DFT results

With DFT-PBEsol, we obtain for orthorhombic magnesium metasilicate perovskite (P = 2.5 GPa) an enthalpy relative to the Cm structure of -219.4 meV/atom.